Calculated properties

When tetragonal Au2YGe2 (space group No. 139) is calculated with r²SCAN, the E_form is -0.49 eV atom⁻¹.
When orthorhombic UK2Cl5 (space group No. 62) is calculated with r2SCAN+U, the E_form is -2.31 eV atom⁻¹.
We ran r2SCAN+U on monoclinic CoNaH2BP2O9 (space group No. 14) and found that its E_form is -2.17 eV atom⁻¹.
We ran r2SCAN+rVV10 on monoclinic SnHCl3 (space group No. 14) and found that its E_form is -0.95 eV atom⁻¹.
When La2Rh4Ge3 (space group Cmce) is calculated with r²SCAN, the E_form is -0.87 eV atom⁻¹.
When tetragonal SnAgSeS (space group No. 99) is calculated with r2SCAN+rVV10, the E_form is -0.27 eV atom⁻¹.
When tetragonal Ga2AuRh4Mn (space group No. 123) is calculated with r²SCAN, the E_form is -0.45 eV atom⁻¹.
We ran r²SCAN on Ca3Pd2Si4 (space group C2/m) and found that its E_form is -0.67 eV atom⁻¹.
When Cr3MnNi12 (space group P4/mmm) is calculated with r²SCAN, the E_form is -0.03 eV atom⁻¹.
When tetragonal NbCu2SmSr2O8 (space group No. 140) is calculated with r2SCAN+U, the E_form is -2.68 eV atom⁻¹.
When orthorhombic Sn2Na2RbI7 (space group No. 44) is calculated with r2SCAN+rVV10, the E_form is -1.01 eV atom⁻¹.
We ran r²SCAN on tetragonal Co2ScB2 (space group No. 139) and found that its E_form is -0.56 eV atom⁻¹.
When triclinic Y2Te5O13 (space group No. 2) is calculated with r2SCAN+rVV10, the E_form is -1.91 eV atom⁻¹.
We ran r²SCAN on Pd3Au8 (space group C2/m) and found that its E_form is -0.10 eV atom⁻¹.
We ran r²SCAN on tetragonal InAu2Ag2MgSc2 (space group No. 115) and found that its E_form is -0.54 eV atom⁻¹.
We ran r²SCAN on tetragonal ZnRhTiMg (space group No. 99) and found that its E_form is -0.50 eV atom⁻¹.